Simulation summary

crystal & functional & calculated band gap [eV] \\
\hline
half-Heusler HfIrAs & r²SCAN & 0.00 \\